Computed values

compound; space group; functional; result
Na2O6PuTl; No. 14; DFT-r2SCAN; "max. atomic-sphere spin moment ms 1.06 Bohr magnetons; energy difference E_non-AM − EAM between the most stable non-altermagnetic and altermagnetic orders -0.7 meV per magnetic atom"
CrMnO3; No. 2; r²SCAN+U; max. atomic-sphere spin moment ms 3.31 Bohr magnetons